At the RPBE on r²SCAN geometries level, Cu on N's site in TaN (space group P-6m2) (remark: not checked against measurements; may not be converged with the cell's size) shows an E_sol(Cu) vs. bulk Cu and N2 of 7.98 eV.